Calculated properties

According to HSE06, ordered MgS0.125Se0.875 in P3m1, trigonal (-4.5% (0001) biaxial strain, out-of-plane dimension fixed) has a ⟨dNN⟩ of 2.470 Å, a shortest Mg–X distance (X in the first shell) of 2.389 Å and a longest Mg–neighbour distance in the first coordination sphere of 2.509 Å.

According to r2SCAN+D3(BJ), C2N2O6S2 in C2/c, monoclinic (at a pressure of 6 GPa) has an electron effective mass of 2.73 mₑ.

At the r2SCAN level, SnGe12Si in R3m, rhombohedral (at a pressure of 8 GPa) shows an a-axis lattice constant of 3.921 Å, a unit cell dimension c of 67.39 Å, a ρ of 5.654 g/cm^3, a ⟨dNN⟩ of 2.384 Å, a shortest Ge–X distance (X in the first shell) of 2.337 Å and a longest Ge–neighbour distance in the first coordination sphere of 2.555 Å.

According to OFR2, Au2CdTe2 in P21/m, monoclinic (cell parameters taken from In2CdTe2) has a D(E) averaged from about 0.2 eV below to about 0.2 eV above EF of 0.696 states/eV per atom.

At the r2SCAN level, K4HClBr2 in P2/m, monoclinic shows a mean atomic volume of 32.0 Å^3/atom.

At the PBEsol level, Sr8Ir4CoPt3 in R3m, rhombohedral shows an a-axis lattice constant of 8.609 Å, a unit cell dimension c of 23.82 Å, a ρ of 6.889 g/cm^3 and a ⟨dNN⟩ of 2.766 Å.

At the r2SCAN+rVV10 level, Ni4Au3 in I4/mmm (spins ferromagnetic) shows a mean atomic volume of 13.4 Å^3/atom.

According to PBEsol, MnCo2Pt4Ni in P2/m, monoclinic has a ρ of 15.97 g/cm^3, a ⟨dNN⟩ of 2.627 Å, an a-axis lattice constant of 4.537 Å, a unit cell dimension b of 2.685 Å, a unit cell dimension c of 8.817 Å and a lattice angle β of the conventional cell of 101.7 deg.

At the HSE06 level, K2CN2 in C2/m, monoclinic shows an electron effective mass of 0.69 mₑ.

According to v2-sregTM, Pt9AuSn2 in P4/mmm (+1% biaxial strain in the (001) plane) has a theoretical bandgap of 0.00 eV.

According to PBEsol, ZnIn2SnSb4 in Amm2, orthorhombic has a mean atomic volume of 32.8 Å^3/atom.

According to r2SCAN, TiV2Mn in Fm-3m (on the lattice of TiV2Mo) (remark: doubtful) has a net magnetic moment μ of 0.75 μB per atom.

According to HISS, CdBiI in P21/m, monoclinic has a theoretical minimum direct band gap of 1.237 eV.

According to r2SCAN, MgY2Ni9 in R3m, rhombohedral (+1.5% (10-10) biaxial strain, out-of-plane dimension fixed) has a D(E) averaged from about 0.4 eV below to about 0.4 eV above EF of 0.847 states/eV per atom, a spin polarisation in the vicinity of the Fermi level of -42.56 % and a largest local spin magnetic moment μ_spin of 0.427 Bohr magnetons.

According to SevenNet-l3i5 (machine-learned potential), ScTa2Ga4 in I4/mmm (-1.5% biaxial strain in the (001) plane) has an elastic strain energy of 4.278 meV atom⁻¹ and an avg. in-plane stress (+ = tension) of -2.586 GPa.

According to rVV10, LiVBr4 in P2/m (spins up-up-down) has a largest local spin magnetic moment μ_spin of 1.900 Bohr magnetons and a ΔE vs. the state converged from a ferromagnetic initial guess of 10.15 meV per V atom.